Sc6Ir3Cu2Ag (Immm)
functional: r2SCAN
mean distance from Ag to its 8 nearest neighbours: 2.850 Å